DFT results

- Ac4TeSeS4 in P2/m, gap: HSE06, wavelength: 589, thickness: 500: r2SCAN with spin-orbit coupling, by independent particles and with the shift to HSE06's gap spread of the absorption onset energy E_onset between polarisations (with SOC) 0.02 eV, absorption coefficient at 589 nm with SOC 0 per μm, upper limit of solar power conversion efficiency (PCE) for a 500 nm film with SOC included 1.5 %, high-frequency dielectric constant in the independent-particle approximation with spin-orbit coupling 5.77, Abbe number ν_d with spin-orbit interaction included 13.7
- HfW3Cl10 in C2/m, no. 12, gap: G0W0, wavelength: 589, thickness: 500: r2SCAN with spin-orbit coupling, by independent particles and with the shift to G0W0's gap spread of the absorption onset energy E_onset between polarisations (with SOC) 0.02 eV, absorption coefficient at 589 nm with SOC 0 per μm, upper limit of solar power conversion efficiency (PCE) for a 500 nm film with SOC included 0.0 %, high-frequency dielectric constant in the independent-particle approximation with spin-orbit coupling 4.09, Abbe number ν_d with spin-orbit interaction included 25.4